Calculated properties

Task: estimate the DFT (PBEsol) result for 3C-SiC [F-43m].
Answer: E − E(R3m) 0.90 meV/atom

Task: estimate the DFT (PBE) result for GaAl3N4 [Pm].
Answer: cell parameter a 5.082 Å, cell parameter along the b axis 3.150 Å, unit cell dimension c 5.454 Å, volumetric mass density 3.931 g/cm³, average nearest-neighbor distance ⟨d_NN⟩ 1.908 Å and lattice parameter β (conventional cell) 90.04 °

Task: estimate the revPBE result for CaSi2 [I41/amd].
Answer: near-Fermi-level density of states (DOS, window half-width ≈ 0.2 eV) 0.272 states/eV per atom

Task: estimate the r2SCAN meta-GGA result for GaAlO3 [R3c] (-0.5% biaxial strain in the (0001) plane).
Answer: hole effective mass m_h* harmonically averaged over directions 1.460 m0

Q: What does PET-OMat-S+D3(BJ) (machine-learned potential) give for CdHgSTe [P3m1] (+1.6% biaxial strain in the (0001) plane, other dimensions held) (remark: without LO-TO splitting)?
A: The maximum zone-center phonon frequency (no LO-TO splitting) is 245 cm^-1.

Task: estimate the HSE06@PBE result for Mg3Zn5Se8 [Pm].
Answer: calculated smallest direct gap 2.699 eV

Task: estimate the DFT (PBE) result for ordered Ge1.5Si1.5N4 [C2] (+2.4% uniaxial strain along [001]).
Answer: calculated energy band gap 3.16 eV

Task: estimate the r2SCAN meta-GGA result for AgCuNiSn [R3m] (at 20 GPa).
Answer: cell parameter a 4.216 Å, unit cell dimension c 20.97 Å, volumetric mass density 10.77 g/cm³, average nearest-neighbor distance ⟨d_NN⟩ 2.486 Å, shortest Sn–X distance (X in the first shell) 2.428 Å and longest Sn–neighbour distance in the first coordination sphere 3.059 Å

Task: estimate the DFT (PBEsol) result for PbSrSn2O6 [P4/mmm].
Answer: volumetric mass density 7.739 g/cm³, average nearest-neighbor distance ⟨d_NN⟩ 2.200 Å, cell parameter a 4.070 Å, unit cell dimension c 8.140 Å and Pb-site bond length averaged over the 12 nearest neighbours 2.895 Å

Q: What does DFT (PBEsol) give for PbSn4Se5 [I4/mmm]?
A: The ΔE_f is -0.47 eV/atom.

Q: What does DFT-LDA give for tin(IV) oxide [P3_221]?
A: The volumetric mass density is 5.686 g/cm³, the average nearest-neighbor distance ⟨d_NN⟩ is 1.947 Å, the cell parameter a is 5.013 Å, the unit cell dimension c is 6.066 Å and the Sn-site bond length averaged over the 4 nearest neighbours is 1.956 Å.
In experiments on SnO2 (phase not stated), the density is 6950 kg/m³ (tetragonal).

Q: What does DFT (PBE) give for L12 Ni3Pt [Pm-3m]?
A: The near-Fermi-level density of states (DOS, window half-width ≈ 0.2 eV) is 1.635 states/eV per atom, the average v_F is 2.508 10⁵ m/s, the spin polarization around the Fermi energy is -67.39 %, the arithmetic mean of the Voigt and Reuss shear moduli is 90.83 GPa, the polycrystalline Young's modulus (Hill) is 237.3 GPa and the C11 is 282.4 GPa.

Q: What does DFT (PBE) give for a two-dimensional (2D) nanosheet of gallium monoselenide?
A: The electron effective mass m* is 0.16 m0.

Task: estimate the DFT-LDA result for Ge5C7 [Cm].
Answer: near-Fermi-level density of states (DOS, window half-width ≈ 0.4 eV) 0.103 states/eV per atom

Q: What does PET-OMAD-S (machine-learned potential) give for CuPt-ordered In0.5Ga0.5As [R3m] (-0.5% biaxial strain in the (0001) plane)?
A: The E_strain is 0.525 meV/atom and the mean in-plane stress σ_∥ (positive = tensile) is -0.634 GPa.

Task: estimate the DFT (PBE) result for Y2ScInN4 [R3m] (-3% biaxial strain in the (0001) plane).
Answer: cell volume per atom 12.9 Å³ per atom